Relaxed structures from a DFT study of the ligand transfer F* + ZrCl4 → Cl* + ZrFCl3, which hands Cl to a top Si atom (originally bonded to 3 O and 1 F) on α-cristobalite SiO2(101) with 4.9 F per nm²

They can include metastable forms and reference structures, such as a clean host or a free molecule. Learned potentials proposed many of the starting structures, and made any amorphous part.

A slab (Cl4F8H8O56Si32Zr), relaxed in r2SCAN+rVV10 with the first 40 atoms held:
109
Lattice="12.8567 0 0 -2.0524 12.6918 0 0 0 25" pbc="T T F"
H 7.08 2.814 6
H 3.353 5.987 6
H -0.375 9.16 6
H 8.755 12.333 6
H 1.73 0.184 6.474
H 10.859 3.357 6.474
H 7.132 6.53 6.474
H 3.405 9.703 6.474
O 5.86 1.102 7.332
O 2.133 4.275 7.332
O 11.262 7.448 7.332
O 7.535 10.621 7.332
Si 6.589 2.542 7.355
Si 2.862 5.715 7.355
Si -0.866 8.888 7.355
Si 8.264 12.061 7.355
Si 2.254 0.295 7.843
O 9.267 0.518 7.774
Si 11.383 3.467 7.843
O 5.539 3.691 7.774
Si 7.656 6.64 7.843
O 1.812 6.864 7.774
Si 3.929 9.813 7.843
O 10.941 10.037 7.774
O 0 2.816 7.898
O 9.129 5.989 7.898
O 5.402 9.162 7.898
O 1.675 12.335 7.898
Si 5.232 0.017 8.345
O 2.383 1.84 8.29
Si 1.505 3.19 8.345
O 11.512 5.013 8.29
Si 10.634 6.363 8.345
O 7.785 8.186 8.29
Si 6.907 9.536 8.345
O 4.058 11.358 8.29
O 7.806 2.577 8.414
O 4.078 5.75 8.414
O 0.351 8.923 8.414
O 9.481 12.096 8.414
Si 9.103 1.718 8.847
Si 5.379 4.895 8.839
Si 1.649 8.064 8.847
Si 10.779 11.237 8.846
O 10.408 2.673 8.865
O 6.681 5.849 8.865
O 2.953 9.019 8.865
O -0.774 12.193 8.865
O 5.257 0.648 9.834
O 1.535 3.813 9.838
O 10.666 6.988 9.835
O 6.932 10.16 9.835
O 8.899 1.125 10.332
O 5.182 4.299 10.322
O 1.449 7.471 10.333
O 10.579 10.642 10.331
Si 4.705 0.342 11.317
O 0.209 2.095 11.291
Si 0.958 3.526 11.316
O 9.378 5.273 11.323
Si 10.115 6.711 11.326
O 5.64 8.446 11.322
Si 6.381 9.882 11.327
O 1.916 11.597 11.289
O 3.639 1.482 11.744
O -0.072 4.688 11.737
O 9.069 7.867 11.735
O 5.337 11.04 11.74
Si 9.501 1.27 11.827
Si 5.798 4.452 11.807
Si 2.058 7.612 11.826
Si -1.673 10.792 11.823
O 10.967 0.598 11.896
O 7.264 3.789 11.884
O 3.529 6.954 11.887
O -0.203 10.132 11.896
O 9.659 2.822 12.243
O 5.929 5.998 12.245
O -1.53 12.348 12.236
Si 12.475 0.984 12.299
Si 8.77 4.159 12.316
Si 5.034 7.332 12.317
O 2.196 9.164 12.253
Si 1.309 10.502 12.304
O 5.906 0.385 12.386
O 2.167 3.532 12.392
O 11.33 6.75 12.387
O 7.597 9.919 12.385
O 8.512 0.503 12.836
Si 3.501 2.725 12.753
O 4.797 3.657 12.784
Si -0.228 5.894 12.803
O 1.078 6.83 12.833
Si 8.901 9.072 12.799
O 10.2 10.02 12.834
Si 5.166 12.242 12.808
F 12.525 1.571 13.756
F 8.805 4.729 13.779
F 5.068 7.903 13.779
F 1.358 11.104 13.755
F 3.351 2.151 14.236
F -0.437 5.304 14.237
F 8.696 8.483 14.235
F 4.961 11.647 14.24
Cl 6.262 2.208 15.413
Cl 3.367 4.956 15.49
Zr 4.32 3.028 16.455
Cl 2.82 1.398 17.171
Cl 5.154 3.866 18.446

A slab (Cl4F8H8O56Si32Zr), relaxed in r2SCAN+rVV10 with the first 40 atoms held:
109
Lattice="12.8567 0 0 -2.0524 12.6918 0 0 0 25" pbc="T T F"
H 7.08 2.814 6
H 3.353 5.987 6
H -0.375 9.16 6
H 8.755 12.333 6
H 1.73 0.184 6.474
H 10.859 3.357 6.474
H 7.132 6.53 6.474
H 3.405 9.703 6.474
O 5.86 1.102 7.332
O 2.133 4.275 7.332
O 11.262 7.448 7.332
O 7.535 10.621 7.332
Si 6.589 2.542 7.355
Si 2.862 5.715 7.355
Si -0.866 8.888 7.355
Si 8.264 12.061 7.355
Si 2.254 0.295 7.843
O 9.267 0.518 7.774
Si 11.383 3.467 7.843
O 5.539 3.691 7.774
Si 7.656 6.64 7.843
O 1.812 6.864 7.774
Si 3.929 9.813 7.843
O 10.941 10.037 7.774
O 0 2.816 7.898
O 9.129 5.989 7.898
O 5.402 9.162 7.898
O 1.675 12.335 7.898
Si 5.232 0.017 8.345
O 2.383 1.84 8.29
Si 1.505 3.19 8.345
O 11.512 5.013 8.29
Si 10.634 6.363 8.345
O 7.785 8.186 8.29
Si 6.907 9.536 8.345
O 4.058 11.358 8.29
O 7.806 2.577 8.414
O 4.078 5.75 8.414
O 0.351 8.923 8.414
O 9.481 12.096 8.414
Si 9.104 1.718 8.847
Si 5.378 4.894 8.841
Si 1.649 8.064 8.847
Si 10.779 11.237 8.846
O 10.408 2.673 8.865
O 6.681 5.848 8.866
O 2.953 9.019 8.865
O -0.775 12.193 8.865
O 5.258 0.648 9.834
O 1.531 3.818 9.834
O 10.667 6.99 9.834
O 6.933 10.159 9.836
O 8.905 1.124 10.333
O 5.179 4.3 10.325
O 1.449 7.471 10.333
O 10.578 10.641 10.33
Si 4.708 0.342 11.318
O 0.221 2.097 11.297
Si 0.961 3.532 11.315
O 9.382 5.275 11.321
Si 10.117 6.714 11.326
O 5.646 8.443 11.327
Si 6.383 9.882 11.328
O 1.92 11.597 11.292
O 3.64 1.482 11.744
O -0.073 4.689 11.74
O 9.07 7.869 11.736
O 5.339 11.039 11.739
Si 9.507 1.272 11.828
Si 5.8 4.447 11.81
Si 2.06 7.612 11.825
Si -1.67 10.791 11.821
O 10.975 0.604 11.904
O 7.268 3.789 11.877
O 3.532 6.955 11.885
O -0.2 10.129 11.89
O 9.662 2.825 12.243
O -1.524 12.346 12.234
Si 12.486 0.985 12.305
Si 8.772 4.161 12.312
O 5.928 5.993 12.251
Si 5.036 7.33 12.319
O 2.199 9.163 12.253
Si 1.31 10.5 12.304
O 5.911 0.388 12.385
O 2.179 3.55 12.378
O 11.333 6.755 12.385
O 7.601 9.923 12.385
Si 3.502 2.728 12.748
O 8.516 0.503 12.835
O 4.809 3.644 12.792
Si -0.227 5.897 12.804
O 1.081 6.83 12.833
Si 8.904 9.074 12.799
O 10.204 10.019 12.834
Si 5.17 12.242 12.806
F 12.549 1.568 13.763
F 8.799 4.732 13.775
F 5.067 7.9 13.782
F 1.352 11.1 13.756
F 3.316 2.154 14.227
F -0.439 5.309 14.238
F 8.698 8.485 14.235
F 4.966 11.646 14.238
Cl 6.11 2.112 15.55
Cl 3.332 4.97 15.467
Zr 4.142 3 16.479
Cl 2.522 1.445 17.1
Cl 4.896 3.788 18.522

A slab (Cl4F8H8O56Si32Zr), relaxed in r2SCAN+rVV10 with the first 40 atoms held:
109
Lattice="12.8567 0 0 -2.0524 12.6918 0 0 0 25" pbc="T T F"
H 7.08 2.814 6
H 3.353 5.987 6
H -0.375 9.16 6
H 8.755 12.333 6
H 1.73 0.184 6.474
H 10.859 3.357 6.474
H 7.132 6.53 6.474
H 3.405 9.703 6.474
O 5.86 1.102 7.332
O 2.133 4.275 7.332
O 11.262 7.448 7.332
O 7.535 10.621 7.332
Si 6.589 2.542 7.355
Si 2.862 5.715 7.355
Si -0.866 8.888 7.355
Si 8.264 12.061 7.355
Si 2.254 0.295 7.843
O 9.267 0.518 7.774
Si 11.383 3.467 7.843
O 5.539 3.691 7.774
Si 7.656 6.64 7.843
O 1.812 6.864 7.774
Si 3.929 9.813 7.843
O 10.941 10.037 7.774
O 0 2.816 7.898
O 9.129 5.989 7.898
O 5.402 9.162 7.898
O 1.675 12.335 7.898
Si 5.232 0.017 8.345
O 2.383 1.84 8.29
Si 1.505 3.19 8.345
O 11.512 5.013 8.29
Si 10.634 6.363 8.345
O 7.785 8.186 8.29
Si 6.907 9.536 8.345
O 4.058 11.358 8.29
O 7.806 2.577 8.414
O 4.078 5.75 8.414
O 0.351 8.923 8.414
O 9.481 12.096 8.414
Si 9.104 1.718 8.848
Si 5.378 4.894 8.839
Si 1.649 8.064 8.847
Si 10.778 11.237 8.845
O 10.408 2.673 8.865
O 6.681 5.848 8.865
O 2.953 9.02 8.865
O -0.775 12.193 8.865
O 5.258 0.648 9.834
O 1.534 3.815 9.836
O 10.665 6.988 9.835
O 6.933 10.16 9.835
O 8.904 1.126 10.334
O 5.179 4.298 10.321
O 1.451 7.472 10.334
O 10.577 10.641 10.329
Si 4.705 0.342 11.317
O 0.211 2.096 11.292
Si 0.958 3.527 11.315
O 9.378 5.273 11.323
Si 10.115 6.711 11.326
O 5.643 8.445 11.323
Si 6.381 9.882 11.326
O 1.916 11.597 11.288
O 3.64 1.482 11.743
O -0.073 4.689 11.738
O 9.068 7.867 11.736
O 5.338 11.039 11.739
Si 9.503 1.272 11.83
Si 5.797 4.449 11.806
Si 2.059 7.613 11.827
Si -1.672 10.791 11.821
O 10.97 0.602 11.907
O 7.263 3.786 11.878
O 3.531 6.956 11.89
O -0.203 10.129 11.891
O 9.658 2.824 12.248
O 5.93 5.995 12.244
O -1.528 12.347 12.233
Si 12.481 0.984 12.302
Si 8.767 4.16 12.315
Si 5.037 7.331 12.317
O 2.196 9.165 12.255
Si 1.307 10.502 12.303
O 5.907 0.385 12.386
O 2.168 3.536 12.388
O 11.33 6.752 12.386
O 7.597 9.921 12.385
O 8.512 0.503 12.836
Si 3.5 2.726 12.752
O 4.798 3.655 12.786
Si -0.228 5.896 12.803
O 1.078 6.831 12.833
Si 8.902 9.073 12.799
O 10.201 10.02 12.833
Si 5.166 12.241 12.807
F 12.547 1.569 13.76
F 8.791 4.734 13.777
F 5.078 7.901 13.779
F 1.35 11.106 13.753
F 3.342 2.15 14.233
F -0.44 5.305 14.237
F 8.697 8.484 14.235
F 4.963 11.645 14.239
Cl 6.222 2.216 15.451
Cl 3.323 4.959 15.475
Zr 4.26 3.031 16.459
Cl 2.746 1.406 17.155
Cl 5.063 3.871 18.461
